DFT results

| compound | system | theory | sum of C atomic spin populations [electrons] | sum of Mg atomic spin populations [electrons] | sum of Si atomic spin populations [electrons] |
|---|---|---|---|---|---|
| 4H-CSi | magnesium replacing silicon adjacent to a carbon monovacancy, 4H, charge state +1, S = 1/2, hexagonal Si and quasi-cubic C sites, approximately C1 symmetry | r²SCAN on HSE06 geometries | 0.91 | 0.05 | 0.04 |